Calculated properties

When the gas-phase dissociative electron attachment e⁻ + ScMe2(OH) → ScMe(OH) + CH3⁻ is calculated with B2GP-PLYP-D3(BJ)//ωB97X-D3(BJ) (remark: not checked against measurements), the thermochemical threshold energy at 0 K is 2.95 eV. When the band of the Ge-H stretch of GeH bonded to two Ge and Si (one mode per cell) at the reacting site after the step Si-H* + Hf(NMe2)4 → Si-Hf(NMe2)3* + HNMe2 on Si0.5Ge0.5(100)-(2×1), with one H on each dimer atom (1.2 nm² cell) is calculated with r2SCAN+rVV10 (remark: not checked against measurements; this method's intensities are noisy on Si and Ge, and weak ones by twofold or more; one random arrangement of the alloy; the product may have lower forms), the infrared intensity (per cell, field normal to the surface) is 20 km/mol. When Si* + TaCl5* → SiCl* + TaCl4* on Si-terminated TaSi2(10-12) is calculated with rev-vdW-DF2 (remark: this method missed its lab check; the barrier may be far too high, as the path may not begin at the reactant's lowest pose), the activation barrier from the separately adsorbed reactants is 0.96 eV. We ran LDA on r2SCAN geometries on the APB on (110) in BN [F-43m] (after sliding sideways from the ideal structure, with 2×10²⁰ free electrons per cm³) (remark: not checked against measurements) and found that its fault energy is 5982 mJ/m². We ran r²SCAN on a Mg_i center in CaF2 [Fm-3m] (remark: the guest may have taken a host atom's site) and found that its distance from the Mg atom to its nearest neighbour, F (charge 0) is 2.07 Å. We ran RPBE//rev-vdW-DF2 on splitting of chemisorbed SiBrI into adsorbed SiBr and an iodine adatom on Si-terminated NbSi2(10-12) (remark: the saddle has no imaginary mode on a rigid slab; the surface itself rearranges) and found that its activation barrier from the adsorbed reactant is 0.09 eV. We ran r2SCAN with HSE06 band edges + a hydrogenic model with r2SCAN's band mass on a Nb_C center in 3C-SiC [F-43m] (in the growth that favours it most, with chemical potentials relative to the elements of -1.08 eV for Nb and -0.33 eV for C) (remark: not converged with the cell's size; not checked against measurements) and found that its formation energy with Fermi level at valence band top (charge 0) is 9.41 eV. When indium-doped wurtzite AlN (33.3% of cation sites) ((0001) film at +2% biaxial strain, one quasi-random Al32In16N48 cell) is calculated with r2SCAN+rVV10, the density is 4.779 g/cm³, the effective polar phonon frequency (perpendicular to c) is 557 cm-1 and the effective polar phonon frequency (along c) is 523 cm-1. We ran optB88-vdW//rev-vdW-DF2 on the dissociation of adsorbed Al(CH3CH(CH2)CH3)Cl into adsorbed Al(CH3CH(CH2)CH3) and adsorbed Cl on the Al-terminated Al3Ti(110) surface (remark: the same calculation in rev-vdW-DF2 missed its lab check; the top lies below the separated reactants or products) and found that its activation barrier from the adsorbed reactant is 0.21 eV. When an O atom (bonded to 1 In and 2 Zn; to 1 In and 3 Zn without the defect; 2.87 Å from the defect) at interstitial H (charge -1; as H on metal; nearest metals Zn at 1.6 Å, In at 2.1 Å, Zn at 2.5 Å, Ga at 2.5 Å and Zn at 3.2 Å) in amorphous In-Ga-Zn oxide (In:Ga:Zn = 2:1:2) is calculated with r²SCAN (remark: such values missed their lab check; a learned potential made the glass; usually not the lowest form at this charge; includes a lasting rearrangement of the glass; the sign means little, as η is near 1), the quadrupole coupling C_Q of ¹⁷O is -2.79 MHz and the field-gradient asymmetry η is 0.90. When an Ag_Al center in alpha-Al2O3 (in its lowest form at each charge) is calculated with r²SCAN (remark: the supercell may bias an open shell's anisotropy; not checked against measurements), the slope of the formation energy with tensile biaxial strain in the (001) plane (charge -1, Fermi level at the valence band top) is -413 meV/%, the slope of the formation energy with tensile strain under uniaxial stress along [100] (charge -1, Fermi level at the valence band top, minimum over orientations) is -173 meV/% and the slope of the formation energy with tensile strain under uniaxial stress along [100] (charge -1, Fermi level at the valence band top, maximum over orientations) is -119 meV/%. We ran a collision-limit estimate on CCSD(T)//PBE0-D3(BJ) on the gas-phase reaction Mg(tBu)2 → Mg(tBu) + tBu (remark: not checked against measurements) and found that its log10 of an upper bound on the high-pressure rate constant in s⁻¹ (200 °C) is -2.2, its log10 of an upper bound on the high-pressure rate constant in s⁻¹ (300 °C) is 1.7 and its log10 of an upper bound on the high-pressure rate constant in s⁻¹ (400 °C) is 4.4.